| crystal | space group | case | method | energy relative to the unstrained cell [meV/atom] | uniaxial stress, positive in tension [GPa] |
|---|---|---|---|---|---|
| N1 O1 Ti10 | No. 2 | -1% uniaxial strain along [001] | PET-OMat-S (machine-learned potential) | 0.888 | -1.877 |